{"compound": "CaF2", "space_group": "Fm-3m", "system": "Ru substituting for Ca, 1 in 8", "method": "DFT (PBEsol)", "remark": "doubtful: the cell's symmetry or starting geometry may have kept it from a lower structure", "substitution energy [eV]": 10.14}
{"compound": "hexagonal Ti5Sn3", "space_group": "P63/mcm", "system": "Pb-on-Ti substitution (Pb_Ti) (8-fold site), site fraction 1/20", "method": "TM", "mean density of states in a window of roughly ±0.4 eV centred on EF [states/eV per atom]": 0.932}
{"compound": "monoclinic Ni3Si4(010) surface", "space_group": "C2/m", "system": "film thickness 9.0 Å", "method": "r2SCAN meta-GGA", "calculated energy band gap [eV]": 0.00}
{"compound": "tetragonal InAsO4", "space_group": "I41/amd", "method": "GAM", "effective mass of electrons [m_e]": 0.25}
{"compound": "tetragonal CaCoSi", "space_group": "P4/nmm", "system": "Au-on-Co substitution (Au_Co), site fraction 1/8", "method": "DFT (PBEsol)", "mean density of states in a window of roughly ±0.4 eV centred on EF [states/eV per atom]": 0.655}
{"compound": "monoclinic Gd2OS2(110) surface", "space_group": "P21/c", "system": "film thickness 10.6 Å", "method": "r2SCAN meta-GGA", "electron affinity [eV]": 2.62}
{"compound": "ordered Hf0.8Ti0.2C", "system": "(100)-oriented film, film thickness ~7 Å, {310}-oriented with respect to the parent cubic axes, Ge in place of the outermost C", "method": "r2SCAN meta-GGA", "mean density of states in a window of roughly ±0.2 eV centred on EF [states/eV per atom]": 0.352}
{"compound": "tetragonal Hf4NbN4", "space_group": "I4/m", "system": "neutral N self-interstitial (N_i), 36 atoms per supercell, pure elements as reference", "method": "PET-MAD-S 1.6 (machine-learned potential)", "defect formation enthalpy ΔHf [eV]": -3.07}
{"compound": "tetragonal LaPdAuGe2(100) surface", "space_group": "P4/nmm", "system": "film thickness 6.6 Å", "method": "r2SCAN meta-GGA", "work function Φ [eV]": 4.09}
{"compound": "Zn3S2Te", "space_group": "P63mc", "system": "Se substituting for Te, 1 in 6", "method": "DD-RSH-CAM", "calculated maximum gap around the Fermi energy [eV]": 1.605, "calculated gap between the highest occupied and lowest unoccupied levels [eV]": 1.605}
{"compound": "CaGe2O5", "space_group": "P-1", "system": "Hf substituting for Ca, 1 in 4", "method": "vdW-DF-C09", "remark": "doubtful: it includes the strain energy of another functional's geometry", "substitution energy [eV]": 1.04}
{"compound": "hexagonal Mo3VS6Se2", "space_group": "P-6m2", "method": "r²SCAN+rVV10", "largest local magnetic moment (spin contribution) [μ_B]": 1.027}
{"compound": "monoclinic TlNi3O6(010) surface", "space_group": "C2/m", "system": "film thickness 12.7 Å", "method": "r²SCAN+rVV10", "largest local magnetic moment (spin contribution) [μ_B]": 0.816}
{"compound": "A15 Nb3Ir", "method": "AM05", "mean density of states in a window of roughly ±0.4 eV centred on EF [states/eV per atom]": 0.762}
{"compound": "rhombohedral SbP", "space_group": "R3m", "system": "2D sheet, number of layers: 1", "method": "HSE06+D3(BJ)", "remark": "doubtful", "electron affinity [eV]": 3.29}
{"compound": "rhombohedral Ca2RhIn3", "space_group": "R-3m", "system": "Zr-on-Ca substitution (Zr_Ca), site fraction 1/8", "method": "r²SCAN+D3(BJ)", "remark": "doubtful", "substitution energy [eV]": 0.88}
{"compound": "hexagonal Hf5In3", "space_group": "P63/mcm", "system": "Ta-on-Hf substitution (Ta_Hf) (8-fold site), site fraction 1/20", "method": "BLYP", "mean density of states in a window of roughly ±0.4 eV centred on EF [states/eV per atom]": 0.867}
{"compound": "YCoRuGe2", "space_group": "I-4m2", "method": "PBEsol+SOC", "calculated energy band gap [eV]": 0.00}
{"compound": "tetragonal Pd4Cu5(100) surface", "space_group": "I4/mmm", "system": "film thickness 8.0 Å", "method": "DFT (PBEsol)", "work function Φ [eV]": 4.72}
{"compound": "monoclinic Ir3Cu", "space_group": "C2/m", "system": "neutral Ir vacancy (V_Ir) (next to 3 Cu and 9 Ir), simulation box of 36 atoms", "method": "DFT (PBEsol)", "mean density of states in a window of roughly ±0.4 eV centred on EF [states/eV per atom]": 0.978}
{"compound": "hexagonal Ba2LaAg6(10-10) surface", "space_group": "P6/mmm", "system": "film thickness 14.4 Å", "method": "r2SCAN meta-GGA", "work function Φ [eV]": 2.86}
{"compound": "orthorhombic NbCo(001) surface", "space_group": "Pnma", "system": "film thickness 5.0 Å", "method": "DFT-LDA", "work function Φ [eV]": 3.90}
{"compound": "monoclinic RaN2(010) surface", "space_group": "C2/c", "system": "film thickness 4.5 Å", "method": "r2SCAN meta-GGA", "average nearest-neighbor distance [angstrom]": 1.751, "film thickness t from the outermost nuclear positions [angstrom]": 2.856, "shortest nearest-neighbor distance [angstrom]": 1.229}
{"compound": "NbPdGa", "space_group": "I4mm", "system": "(110) surface, 6.1 Å film", "method": "r2SCAN meta-GGA", "surface energy [J m⁻²]": 1.83}